Computed values

Q: What does HSE give for a defect pair of a N-on-O substitution and a Si-on-Hf substitution in baddeleyite-type HfO2?
A: The net spin magnetic moment ms at defect charge +3 is 0 Bohr magnetons, the net spin magnetic moment ms at defect charge +2 is 1 Bohr magnetons and the net spin magnetic moment ms at defect charge -1 is 0 Bohr magnetons.